Task: estimate the r²SCAN ΔSCF on r²SCAN+rVV10 geometries result for a C atom (in C5H12CuNO; bonded to 3 H and N; 2.8 Å above the adsorbate-free surface's top heavy atom) of the adsorbed product of the step O-H* + Cu(dmap)2 → O-Cu(dmap)* + Hdmap (dmap = 1-dimethylamino-2-propoxo) on α-cristobalite SiO2(101) with 4.9 single silanols per nm² (coverage 0.61 per nm²) (remark: not checked against measurements; the product may have lower forms).
Answer: ΔE$_B$(C 1s) relative to C bound to 4 H in CH$_4$(g) 1.44 eV, initial-state contribution to the C 1s core-level shift relative to C bonded to 4 H in gas-phase CH$_4$ 2.80 eV and C 1s BE shift due to final-state effects, referenced to C with 4 bonded H neighbors in CH$_4$ vapor -1.36 eV